* cristobalite-like GeSe2 in I-42d, interstitial Si: r2SCAN+rVV10 (remark: the spin is unsure; a lower state may be missing) local moment on the Si atom (charge -1, in its PAW sphere) 0.03 μB